Within r²SCAN, LaCuZn3 (space group Cmcm) is found to have an average Bader volume of La of 22.8 Å^3, an average Bader volume of Cu of 17.9 Å^3 and an average Bader volume of Zn of 17.7 Å^3.
TmSCl (space group Pmmn) was studied in r2SCAN+rVV10, where its average Bader volume of Tm equals 14.2 Å^3, its average Bader volume of S equals 29.8 Å^3 and its average Bader volume of Cl equals 32.0 Å^3.
Within r²SCAN, Ba2Au4AlGe3 (space group P-4m2) is found to have an average Bader volume of Ba of 25.1 Å^3, an average Bader volume of Au of 26.7 Å^3, an average Bader volume of Al of 11.1 Å^3 and an average Bader volume of Ge of 19.4 Å^3.
K3Tm(PO4)2 (space group P2_1/m) was studied in r²SCAN, where its average Bader volume of K equals 17.7 Å^3, its average Bader volume of Tm equals 12.2 Å^3, its average Bader volume of P equals 2.7 Å^3 and its average Bader volume of O equals 15.0 Å^3.
Within r²SCAN, BaY2Si2O7F2 (space group P-1) is found to have an average Bader volume of Ba of 23.3 Å^3, an average Bader volume of Y of 12.2 Å^3, an average Bader volume of Si of 2.8 Å^3, an average Bader volume of O of 14.9 Å^3 and an average Bader volume of F of 14.6 Å^3.
La3AgSn (space group C2/m) was studied in r²SCAN, where its average Bader volume of La equals 28.5 Å^3, its average Bader volume of Ag equals 30.7 Å^3 and its average Bader volume of Sn equals 39.7 Å^3.
Within r2SCAN+U, CsInNpF6 (space group P312) is found to have an average Bader volume of Cs of 38.7 Å^3, an average Bader volume of In of 31.4 Å^3, an average Bader volume of Np of 17.1 Å^3 and an average Bader volume of F of 19.2 Å^3.
Rb3PrTb2Te6 (space group C2/m) was studied in r2SCAN+rVV10, where its average Bader volume of Rb equals 29.7 Å^3, its average Bader volume of Pr equals 22.3 Å^3, its average Bader volume of Tb equals 18.6 Å^3 and its average Bader volume of Te equals 50.7 Å^3.